[DFT (PBEsol)] ZrAuIn (P63/mmc): electronic DOS in a window of about ±0.2 eV centered on the Fermi energy = 0.362 states/eV per atom, polycrystalline shear modulus in the Voigt-Reuss-Hill approximation = 36.82 GPa, polycrystalline Young's modulus (Hill) = 100.6 GPa, elastic constant C11 = 198.2 GPa, elastic constant C12 = 136.2 GPa, elastic constant C13 = 63.99 GPa
[r2SCAN meta-GGA] rhombohedral ordered GaP0.625As0.375 (R3m), neutral phosphorus vacancy defect (site 5 of 5), calculated in a cell of 48 atoms: calculated highest occupied to lowest unoccupied eigenvalue gap = 0.000 eV
[HSE06 hybrid DFT] V3GeO8 (Immm): maximum atom-resolved spin moment = 1.043 μ_B
[SOGGA] (0001)-oriented rhombohedral Ni6Zn8Ga surface (R-3), d_slab = 9.7 Å (remark: doubtful: it includes the strain energy of another functional's geometry): surface energy per unit area = 1.55 J m-2